Calculated properties

When N replacing O near the interface of an amorphous HfO2 layer on amorphous InGa3Zn2O8 (d = 1.1 Å from interface 1 into a-HfO2, local coordination 3 × Hf) is calculated with TASK (remark: one site in one model; shallow levels aren't counted; includes a wider rearrangement of the stack; a more oxidized form may be more stable), the q(EF = E_VBM), a-InGa3Zn2O8 is 5 e and the q at EF = E_CBM of amorphous InGa3Zn2O8 is -1 e.